DFT results

Crystal & Space group & Case & observed & Theory & Remark & Result \\
\hline
V2Pd3 & I4/mmm & - & - & MEAM (force field) & - & elastic stiffness c44 102.8 GPa; isotropic Poisson ratio (VRH) 0.372; longitudinal acoustic velocity (polycrystalline average) 5.518 km s⁻¹; v_t (polycrystal) 2.492 km s⁻¹; Debye temperature from elastic constants 343.5 K \\
Au4Ag & I4/mmm & neutral silver-on-gold antisite (next to 4 Ag and 8 Au), supercell of 25 atoms, under silver-rich conditions & - & MACE-MPA-0 (machine-learned potential) & - & E_f -0.1 eV \\
GdPdSb & - & (10-10)-oriented slab, roughly 8 Å in thickness, outermost Pd sites occupied by Pt & - & DFT-r2SCAN & - & density of states N(E) averaged over approximately E_F ± 0.2 eV 0.334 states/eV per atom; spin polarization around the Fermi energy 38.83 %; maximum local spin moment 6.896 μB \\
In6P2As3Sb & Pmm2 & neutral missing indium atom (site 2 of 4), relative to the pure elements, supercell of 24 atoms & - & PBEsol+D3(BJ) & doubtful: it includes the strain energy of another functional's geometry & E_f 4.0 eV \\
ScHfN & P3m1 & (11-20) surface, 6.4 Å film & - & r2SCAN+SOC & doubtful: it includes the strain energy of another functional's geometry & surface formation energy 2.0 J/m^2 \\
chalcopyrite CuInS2 & - & substitutional vanadium impurity at the indium site, 1/8 substitution & undoped CuInS2 (chalcopyrite, I-42d): band gap = 1.5 eV & r2SCAN0 & - & calculated largest spacing between adjacent energy levels near the Fermi level 2.604 eV; calculated HOMO-LUMO gap 2.604 eV; net spin magnetisation per cell 2 μB; maximum local spin moment 1.858 μB \\
MgAuP & P3m1 & (11-20) surface plane, d_slab = 8.2 Å & - & DFT-HSE06 & doubtful: this k-mesh is coarse for a metal & ionization potential 4.5 eV \\
Cs2MgBrCl3 & Immm & - & - & DFT-PBEsol & - & atomic volume 32 Å³/atom \\
Sc3Ru2IrAl3 & P-62m & neutral missing ruthenium atom, relative to the pure elements, supercell of 27 atoms & - & rSCAN & doubtful: it includes the strain energy of another functional's geometry & E_f 1.2 eV \\
InSbSe & Cm & 2D sheet, 2L & - & HSE06+D3 & - & calculated bandgap 1.6 eV \\
SrMg2Zn2In2 & R-3m & (11-20) surface plane, d_slab = 11.5 Å & - & DFT-PBEsol & - & surface formation energy 0.8 J/m^2 \\
ordered ZnS0.5Te0.5 & Cm & substitutional selenium impurity at the tellurium site (site 2 of 3), 1/9 substitution & - & DFT-r2SCAN & - & a-axis lattice constant 7.018 Å; unit-cell edge length b 4.052 Å; c 20.06 Å; avg. dopant–NN distance (4 neighbors) 2.440 Å; relative change in volume per atom -1.397 % \\